Simulation summary

| compound | symmetry | case | functional | remark | result |
|---|---|---|---|---|---|
| monoclinic Sc6CN2 | C2/m | - | HSEsol | - | calculated E_gap 0.00 eV |
| LaPdSn2 | Cmcm | (100) surface, 4.5 Å film | HISS | - | work function 3.87 eV |
| orthorhombic ZnBaSe2 | Pnma | - | PET-MAD-S 1.6 (machine-learned potential) | - | softest optical mode frequency at q = 0 (negative if unstable) 34.96 cm^-1 |
| trigonal RuCrMo2N4 | P-3m1 | substitutional Cl on the N site (next to 3 Mo and 3 Ru), sublattice concentration 1/16 | PBEsol | - | substitutional energy 2.50 eV |
| (11-20)-oriented trigonal Ti3HfAs2P2 surface | P3m1 | film thickness 8.9 Å | optB88-vdW | - | density of states within about 0.2 eV of the Fermi energy 0.635 states/eV per atom |
| (11-20)-oriented trigonal Ir2YO6 surface | P-31m | film thickness 10.4 Å | MS-B86bl | not the ground state; doubtful: the cells may differ in a second way, such as a distortion that only some of them made, so their differences needn't come from the stated change | largest on-site spin moment 0.468 Bohr magnetons |
| orthorhombic CuIr4SrBaSb3 | I212121 | - | PET-OMat-S (machine-learned potential) | - | E_form -0.36 eV atom⁻¹ |
| (100)-oriented orthorhombic Cu9Ag surface | Cmmm | film thickness 5.5 Å | HSE06 | doubtful: it includes the strain energy of another functional's geometry | E_surf 1.30 J m⁻² |
| tetragonal Al2Au4Mn | I4/mmm | substitutional Cu on the Mn site, sublattice concentration 1/4 | PBEsol | - | density of states within about 0.4 eV of the Fermi energy 0.399 states/eV per atom; degree of spin polarisation around EF -3.92 %; cell spin magnetic moment 3.33 Bohr magnetons; largest on-site spin moment 3.541 Bohr magnetons |
| orthorhombic W3NbTa2 | Cmmm | - | r²SCAN+SOC | - | density of states within about 0.4 eV of the Fermi energy 0.731 states/eV per atom |
| TaW2Mo | P4mm | neutral Mo-on-W antisite (14-fold site), 32-atom cell, from the pure elements | r²SCAN+D3(BJ)-ATM | - | formation energy E_f -0.09 eV |
| monoclinic Zn4Cd3MgO8 | Pm | substitutional Ga on the Cd site (site 3 of 3), sublattice concentration 1/6 | r2SCAN | - | cell parameter a 5.803 Å; length of lattice vector b 3.362 Å; c-axis lattice parameter 10.78 Å; ⟨dNN⟩ (dopant site, 4-fold coordination) 1.879 Å; ΔV_atom/V_atom -1.542 % |
| hexagonal Nb4GeC2Sb | P-6m2 | - | HSE06 | - | density of states within about 0.4 eV of the Fermi energy 0.373 states/eV per atom |
| BaTeI | Immm | (010) surface, 13.0 Å film | r2SCAN | - | E_vac − E_VBM 5.00 eV |
| (10-10)-oriented rhombohedral Rh4TiMg3 surface | R-3m | film thickness 6.3 Å | r2SCAN | - | E_surf 2.07 J m⁻² |
| Hf3PdNi2Al3 | P-62m | (10-10) surface, 6.0 Å film | r2SCAN | - | mean NN distance 2.547 Å; distance between the top and bottom atomic planes of the slab 4.675 Å; shortest interatomic distance 2.491 Å |
| AlB2-type yttrium diboride | - | substitutional F on the B site, sublattice concentration 1/36 | HSE06 | - | substitutional energy -0.77 eV |
| double perovskite CaHe2ZrF6 | - | neutral missing Zr atom, supercell size: 40 atoms | LDA | - | cell spin magnetic moment 4 Bohr magnetons |
| Mg4Au5Al | P4/mmm | - | MACE-MPA-0 (machine-learned potential) | - | polycrystalline shear modulus in the Voigt-Reuss-Hill approximation 25.17 GPa; polycrystalline Young's modulus (Hill) 68.42 GPa; C11 97.34 GPa; C12 73.56 GPa; C13 73.08 GPa; C33 94.81 GPa |
| (110)-oriented cubic mercuric fluoride surface | - | film thickness 21.5 Å | vdW-DF | - | E_surf 0.59 J m⁻² |
| (10-10)-oriented hexagonal In3RhIr2Mg3 surface | P-62m | film thickness 6.6 Å | LDA | - | density of states within about 0.2 eV of the Fermi energy 0.442 states/eV per atom |
| cubic UMgBa2O6 | Fm-3m | neutral interstitial H, 40-atom host supercell, chemical potentials taken from the elemental phases | HSE06 | doubtful: it includes the strain energy of another functional's geometry | formation energy E_f 0.51 eV |
| (001)-oriented orthorhombic Ni2PtB surface | Cmcm | film thickness 10.5 Å | r²SCAN+rVV10 | - | work function 4.37 eV |
| (100)-oriented tetragonal BaHAt surface | P4/nmm | film thickness 14.2 Å | HSE06 | - | calculated lowest direct band-gap energy E_dir 3.610 eV |